DFT results

r²SCAN+SOC predicts that Zn substituting for Ir in Nb3Ir in Pm-3n (1 in 8) has a substitution energy of 1.95 eV.
MACE-MPA-0 (machine-learned potential) predicts that Zn incorporated on the Co sublattice (Zn_Co) in tetragonal Co₈PdS₈ in I4/mmm (1 in 16) has a substitution energy of 0.91 eV.
PBEsol gives Mn incorporated on the Au sublattice (Mn_Au) in A15 Ta₃Au in Pm-3n (1 in 8) a substitution energy of -0.40 eV.
SevenNet-l3i5 (machine-learned potential) predicts that Zr incorporated on the Ta sublattice (Zr_Ta) in α-Ta₂C (1 in 18) has a substitution energy of 0.19 eV.
r2SCAN gives B substituting for N (site 3 of 6) in Zr2TiNb3N6 in P3m1 (1 in 24) a substitution energy of 2.69 eV.
r2SCAN predicts that In incorporated on the Cd sublattice (In_Cd) (next to 1 S, 1 Se and 2 Te) in orthorhombic ordered CdS₀.₂₅Se₀.₅Te₀.₂₅ in Pma2 (1 in 16) has a substitution energy of 0.90 eV.
r2SCAN gives Ga substituting for Si (site 2 of 3) in Si7CGe6 in R3 (1 in 14) a substitution energy of 0.30 eV.
vdW-DF-cx predicts that C incorporated on the P sublattice (C_P) in orthorhombic Ni₂PO₅ in Fddd (1 in 4) (remark: doubtful: it includes the strain energy of another functional's geometry) has a substitution energy of 4.61 eV.
MACE-MPA-0 (machine-learned potential) predicts that Ag incorporated on the Cu sublattice (Ag_Cu) in hexagonal MgCu₂In in P6₃/mmc (1 in 12) has a substitution energy of 0.06 eV.
HSE06 predicts that Mg incorporated on the Zn sublattice (Mg_Zn) in cubic UNi₄Zn in F-43m (1 in 4) has a substitution energy of 0.33 eV.
HSE06 predicts that Ta incorporated on the Mg sublattice (Ta_Mg) in cubic MgO₂ (1 in 8) (remark: doubtful: it includes the strain energy of another functional's geometry) has a substitution energy of -1.18 eV.
HSE06 gives Ti incorporated on the Hf sublattice (Ti_Hf) in tetragonal MgHfBi in I4/mmm (1 in 10) a substitution energy of 0.01 eV.
TM gives Zr substituting for Nb (3-fold site) in Nb3GaC2 in P63/mmc (1 in 24) (remark: doubtful: it includes the strain energy of another functional's geometry) a substitution energy of -0.35 eV.
PET-OMat-S (machine-learned potential) gives Ga incorporated on the Cd sublattice (Ga_Cd) (site 4 of 6) in trigonal Cd₆STe₅ in P3m1 (1 in 18) a substitution energy of 0.61 eV.
HSE06 gives Ca incorporated on the Sr sublattice (Ca_Sr) in tetragonal SrMgPt₂Zn in I-4m2 (1 in 5) a substitution energy of -0.01 eV.
r2SCAN gives I incorporated on the Te sublattice (I_Te) (site 2 of 3) in monoclinic Cd₂ZnTe₃ in Cc (1 in 18) (remark: doubtful) a substitution energy of 0.99 eV.